{"compound": "rhombohedral Ce2Mn2Cu6Zn9", "space_group": "R-3m", "method": "r²SCAN", "max. atomic moment [μ_B]": 3.72, "saturation magnetic polarisation Js [T]": 0.00, "abs(P(EF)) [%]": 0.0}
{"compound": "monoclinic Y2O(PO4)F", "space_group": "Cc", "method": "r²SCAN", "formation energy [eV per atom]": -3.5}
{"compound": "triclinic Na2Mn2As2O7(AsO4)", "space_group": "P1", "method": "r²SCAN+U", "formation energy [eV per atom]": -1.8}
{"compound": "ilmenite-type zinc metagermanate", "space_group": "R-3", "method": "r²SCAN", "density [g/cm³]": 6.26, "E_compound − E_competing phases [meV per atom]": 10, "cohesive energy of the solid [eV per atom]": 4.53}